Calculated properties

## Cu3PSSe3 (space group Cm)
r²SCAN results
conduction-band effective mass: 0.37 m₀

## KrCl2 (space group P42/mnm)
rVV10 results
remark: doubtful
conduction-band effective mass: 0.96 m₀

## Rb2TlInTe2 (space group Pm)
r²SCAN results
conduction-band effective mass: 0.43 m₀

## Na2Sc2S3Te (space group C2)
r²SCAN results
remark: doubtful: it relaxed to a cell whose proportions differ from the given one's by over 8%
conduction-band effective mass: 2.73 m₀

## NaAu3TiS4 (space group P-43m)
r²SCAN results
conduction-band effective mass: 0.23 m₀

## Sc5InN6 (space group P-3m1)
LAK results
conduction-band effective mass: 0.42 m₀

## SnZn3Se2STe (space group Cm)
PBEsol results
conduction-band effective mass: 0.24 m₀

## LaPbO2Cl (space group P21/m)
r²SCAN results
conduction-band effective mass: 0.71 m₀

## SnGe4Si7 (space group P3m1)
HSE06 results
remark: doubtful: the gap is so narrow that the bands may be inverted
conduction-band effective mass: 0.27 m₀

## Li2PbSSe2 (space group Cmc21)
HLE16 results
conduction-band effective mass: 1.61 m₀

## In3Ga3P5Bi (space group Cm)
HSE06 results
conduction-band effective mass: 0.07 m₀

## Mg2HgZnTe2S2 (space group Fmm2)
PBEsol results
conduction-band effective mass: 0.13 m₀

## Cs2ZnGeCl6 (space group Fm-3m)
r²SCAN+SOC results
remark: doubtful: the cell's symmetry or starting geometry may have kept it from a lower structure
conduction-band effective mass: 0.32 m₀

## CdHgBe5S7 (space group R3m)
r²SCAN results
conduction-band effective mass: 0.51 m₀

## Zn2InAl3O8 (space group R-3m)
PBEsol results
conduction-band effective mass: 0.30 m₀

## CaThF6 (space group Fm-3m)
HSE06 results
conduction-band effective mass: 0.66 m₀

## AgNaSn2I6 (space group R3)
WC results
conduction-band effective mass: 0.52 m₀

## KNaZr2O6 (space group Cm)
HSE06 results
conduction-band effective mass: 1.21 m₀

## Ti2Rh2BiAs (space group P-4m2)
HSE06 results
remark: doubtful
conduction-band effective mass: 3.81 m₀

## IrTaO4 (space group I41md)
OFR2 results
conduction-band effective mass: 3.15 m₀

## SnSi7C8 (space group P-4m2)
TASK results
remark: doubtful
conduction-band effective mass: 0.34 m₀

## MgCdSnS3 (space group P3m1)
PBEsol results
conduction-band effective mass: 0.27 m₀

## LiNaGa2S4 (space group I-4)
WC results
conduction-band effective mass: 0.32 m₀

## W4Se5STe2 (space group P1)
rVV10 results
remark: doubtful: it relaxed to a cell whose proportions differ from the given one's by over 8%
conduction-band effective mass: 0.53 m₀